First-principles data

Within r2SCAN+rVV10, NdKGeS₄ (P2₁) is found to have a G of 16 GPa and an elastic modulus of 40 GPa.
Within r2SCAN+U, FeV₃P₆O₂₄ (R3) is found to have a G of 44 GPa and an elastic modulus of 107 GPa.
MoGdO₄Br (P-1) was studied in DFT-r2SCAN, where its G equals 21 GPa and its elastic modulus equals 56 GPa.
yttrium sesquiselenide (Fddd) was studied in r2SCAN+rVV10, where its G equals 29 GPa and its elastic modulus equals 72 GPa.
TaZnO₃ (P-1) was studied in DFT-r2SCAN, where its G equals 48 GPa and its elastic modulus equals 132 GPa.
Within DFT-r2SCAN, MgMoO₄·H₂O (P-1) is found to have a G of 32 GPa and an elastic modulus of 79 GPa.
Within DFT-r2SCAN, Tb2MnSe4 (Fd-3m) is found to have a G of 21 GPa and an elastic modulus of 57 GPa.
calcium magnesium tungstate (P2₁/c) was studied in r2SCAN+rVV10, where its G equals 89 GPa and its elastic modulus equals 224 GPa.
Within DFT-PBEsol, ordered Hf₀.₅Zr₀.₅TiSb (I4mm) is found to have a G of 50 GPa and an elastic modulus of 133 GPa.
Within DFT-r2SCAN, FeMg₆O₈ (Fm-3m) is found to have a G of 104 GPa and an elastic modulus of 253 GPa.
Ge₂SiSb₃ (C2/m) was studied in r2SCAN+D4, where its G equals 20 GPa and its elastic modulus equals 48 GPa.
Within DFT-r2SCAN, CsY(SeO3)2 (Pa-3) is found to have a G of 29 GPa and an elastic modulus of 69 GPa.
GaY₂N₃ (C2/c) was studied in DFT-r2SCAN, where its G equals 78 GPa and its elastic modulus equals 197 GPa.
Within DFT-r2SCAN, SnTa₂C (P6₃/mmc) is found to have a G of 85 GPa and an elastic modulus of 222 GPa.
Within DFT-r2SCAN, Gd₄O₄Se₃ (Cm) is found to have a G of 42 GPa and an elastic modulus of 110 GPa.
Th₅As₄Se (Immm) was studied in DFT-r2SCAN, where its G equals 46 GPa and its elastic modulus equals 121 GPa.
SnHgAg₂TeS₃ (Cm) was studied in r2SCAN+rVV10, where its G equals 13 GPa and its elastic modulus equals 35 GPa.
Within DFT-r2SCAN, ilmenite-type manganese metagermanate (R-3) is found to have a G of 65 GPa and an elastic modulus of 174 GPa.
BaCsBr₃ (R3c) was studied in r2SCAN+rVV10, where its G equals 3 GPa and its elastic modulus equals 9 GPa.
Within r2SCAN+rVV10, In₂MgN₂ (R-3m) is found to have a G of 65 GPa and an elastic modulus of 164 GPa.
AlSrGe (P-6m2) was studied in DFT-r2SCAN, where its G equals 39 GPa and its elastic modulus equals 94 GPa.
Within DFT-r2SCAN, Sr4Nb3O10 (Pbca) is found to have a G of 67 GPa and an elastic modulus of 176 GPa.
TiSc₃N₄ (Cmmm) was studied in DFT-PBEsol, where its G equals 183 GPa and its elastic modulus equals 436 GPa.
Sc6As5S (C2/m) was studied in DFT-r2SCAN, where its G equals 65 GPa and its elastic modulus equals 159 GPa.